Calculated properties

When Cu$_2$SrO$_2$ (No. 141) (+1% uniaxial strain parallel to [001]) is calculated with DFT (PBEsol), the theoretical VBM–CBM gap is 1.7 eV. When unstrained Cu2SrO2 (tetragonal, I41/amd) is measured, the band gap is 3.3 eV (direct).

We ran DFT (PBEsol) on HfPd$_2$Ge$_2$ (No. 139) and found that its theoretical VBM–CBM gap is 0.0 eV.

When Ga$_5$PAsSb$_3$ (No. 160) is calculated with r²SCAN+rVV10, the theoretical VBM–CBM gap is 0.0 eV.

We ran optB88-vdW on TiAl3-type Pd$_3$V and found that its theoretical VBM–CBM gap is 0.0 eV.

When Na$_4$K$_3$RbS$_4$ (No. 107) is calculated with AM05, the theoretical VBM–CBM gap is 2.5 eV.

When ScSr$_2$O$_4$ (No. 139) is calculated with HSE06 hybrid DFT, the theoretical VBM–CBM gap is 0.0 eV.

We ran DD-PBE0 on AlB$_4$N$_5$ (No. 160) and found that its theoretical VBM–CBM gap is 4.6 eV.

When MgO (P63/m) is calculated with DFT-LDA, the theoretical VBM–CBM gap is 3.3 eV. In experiments on MgO (phase not stated), the band gap is 7.8 eV (bulk value, approximate).

When CdZnPt$_2$Sr (No. 119) is calculated with PBEsol+SOC, the theoretical VBM–CBM gap is 0.0 eV.

We ran r2SCAN meta-GGA on SrIrGe2 (R-3m) (+2.25% biaxial strain in the (0001) plane) and found that its theoretical VBM–CBM gap is 0.0 eV.

We ran HSE06 hybrid DFT on AgMn2GaTe4 (I-42m) (remark: not the ground state) and found that its theoretical VBM–CBM gap is 1.2 eV.

When MgZnSSe (Pmm2) (at 1 GPa) is calculated with r2SCAN meta-GGA, the theoretical VBM–CBM gap is 2.7 eV.